{"formula": "Sr2NbVO6", "sg": "I4/m", "xc": "r2SCAN+U shifted to the HSE06 gap", "refractive index in the long-wavelength limit": 2.22, "optical dielectric constant": 4.93, "real refractive index (589 nm)": 2.33, "long-wavelength refractive-index anisotropy": 0.010, "Δn(589 nm)": 0.027, "direct absorption onset at α = 1 μm⁻¹ [eV]": 3.48}
{"formula": "Tl3CeSc2S6", "sg": "C2/m", "xc": "r2SCAN+rVV10 shifted to the HSE06 gap", "refractive index in the long-wavelength limit": 2.51, "optical dielectric constant": 6.31, "real refractive index (589 nm)": 2.66, "long-wavelength refractive-index anisotropy": 0.087, "Δn(589 nm)": 0.117, "direct absorption onset at α = 1 μm⁻¹ [eV]": 2.33}